Computed values

Crystal; Space group; Case; experimental value; Functional; Computed band gap [eV]
Co2MnSi; -; slab model of the (110) surface, around 8 angstroms thick, outermost cobalt swapped out for iron; -; r2SCAN meta-GGA; 0.00
ReMoS4; #51; atomically thin sheet, thickness of 2 layers; -; LDA+SOC; 0.00
Mo2WS6; Cm; -; -; GW (G0W0 from PBE); 1.20
chalcopyrite copper gallium diselenide; -; -; band gap = 1.68 eV (bulk); DFT-LDA; 0.00
ScAlO3 (scandium aluminate); #161; (11-20) facet, film 5.1 angstroms in thickness; -; DFT-LDA; 3.49
ZrHfSe3S; -; atomically thin sheet; -; DFT (PBE); 0.42
Sn2Mo; #180; -; -; HSE06@PBE; 0.64
PtTeSe; -; atomically thin sheet; -; HSE06 hybrid DFT; 1.53